Computed values

GaGeSe (space group P-3m1, no. 164) by r2SCAN+D4 → computed Kane energy EP of the lowest direct interband transition 0.72 eV
SiP4SeCl2 (space group P21/c) by r²SCAN → computed Kane energy EP of the lowest direct interband transition 2.23 eV
Zn3Sn4O7 (space group Cmc21, no. 36) by r²SCAN → computed Kane energy EP of the lowest direct interband transition 0.00 eV
NaCl-type magnesium selenide by r²SCAN → computed Kane energy EP of the lowest direct interband transition 16.83 eV
V2WO6 (space group Pbcn, no. 60) by r2SCAN+U → computed Kane energy EP of the lowest direct interband transition 0.04 eV, computed absorption onset offset E_onset − Eg 0.40 eV, double refraction for 589 nm light 0.082, n(589 nm) 2.61
gamma-germanium(II) telluride (space group Pnma, no. 62) by r2SCAN+rVV10 → computed Kane energy EP of the lowest direct interband transition 1.87 eV
La3BeTiTe3S4 (space group P63, no. 173) by r²SCAN → computed Kane energy EP of the lowest direct interband transition 0.01 eV
Zn7Al2(Br2)2(OH)14Cl2F4 (space group P-1, no. 2) by r2SCAN+rVV10 → computed Kane energy EP of the lowest direct interband transition 0.03 eV
scheelite-type lead molybdenum oxide by r²SCAN → computed Kane energy EP of the lowest direct interband transition 2.29 eV
ordered Ga0.75Al0.25Sb (space group I-42m, no. 121) by r2SCAN+rVV10 → computed Kane energy EP of the lowest direct interband transition 14.02 eV
Ti2O3 (space group Fddd) by r2SCAN+U → computed Kane energy EP of the lowest direct interband transition 0.18 eV, computed absorption onset offset E_onset − Eg 0.01 eV, double refraction for 589 nm light 0.948, n(589 nm) 1.46
Li6Zn2In4Ga8Se12S5 (space group P-3m1, no. 164) by r²SCAN → computed Kane energy EP of the lowest direct interband transition 1.91 eV
Ba13GeO14 (space group P21/m, no. 11), gap: HSE06, wavelength: 589, thickness: 500 by r²SCAN → computed Kane energy EP of the lowest direct interband transition 0.01 eV
CsYP2Se6 (space group P312, no. 149) by r2SCAN+rVV10 → computed Kane energy EP of the lowest direct interband transition 0.04 eV
Sr2OsMoO6 (space group P21/c, no. 14) by r2SCAN+U → computed Kane energy EP of the lowest direct interband transition 0.01 eV, computed absorption onset offset E_onset − Eg 0.35 eV, double refraction for 589 nm light 0.014, n(589 nm) 1.32
Zr4O7(O2) (space group P1, no. 1) by r²SCAN → computed Kane energy EP of the lowest direct interband transition 0.25 eV
Ba2CuTeO6 (space group C2/m, no. 12) by r2SCAN+U → computed Kane energy EP of the lowest direct interband transition 0.01 eV, computed absorption onset offset E_onset − Eg 0.24 eV, double refraction for 589 nm light 0.293, n(589 nm) 2.34
ruthenium triiodide (space group Pmmn, no. 59) by r2SCAN+rVV10 → computed Kane energy EP of the lowest direct interband transition 0.01 eV
Si3As11 (space group Pm, no. 6), gap: HSE06, wavelength: 589, thickness: 500 by r²SCAN → computed Kane energy EP of the lowest direct interband transition 0.81 eV
InMoTe2Br (space group Pca21, no. 29) by r2SCAN+rVV10 → computed Kane energy EP of the lowest direct interband transition 1.36 eV
TiF2 (space group P63/mmc) by r²SCAN → computed Kane energy EP of the lowest direct interband transition 1.00 eV, computed absorption onset offset E_onset − Eg 0.03 eV
Y2Zr3N6 (space group C2/m, no. 12) by r²SCAN → computed Kane energy EP of the lowest direct interband transition 0.00 eV
monoclinic CuO (space group C2/c) by r2SCAN+U → computed Kane energy EP of the lowest direct interband transition 0.01 eV, computed absorption onset offset E_onset − Eg 0.86 eV, double refraction for 589 nm light 0.968, n(589 nm) 3.12 [lab value: size of the birefringence 0.54 (tenorite, single crystal), refractive index 2.63 (tenorite, at 589 nm, single value given for biaxial crystal)]
NaAgF4 (space group I4/mcm, no. 140), gap: G0W0, wavelength: 193, thickness: 500 by r²SCAN → computed Kane energy EP of the lowest direct interband transition 0.00 eV